Computed values

* orthorhombic AlVO4 (space group Cmcm): TASK reciprocal of the direction-averaged inverse hole effective mass 2.021 m_0
* trigonal ordered In0.25Al0.75Sb0.25As0.75 (space group P3m1): r²SCAN reciprocal of the direction-averaged inverse hole effective mass 0.247 m_0
* trigonal BaSr2NiSi2O8 (space group P-3m1): r²SCAN (remark: doubtful) reciprocal of the direction-averaged inverse hole effective mass 3.609 m_0
* trigonal Sr3CaTa2O9 (space group P-3m1): GGA-PBEsol (remark: doubtful) reciprocal of the direction-averaged inverse hole effective mass 1.389 m_0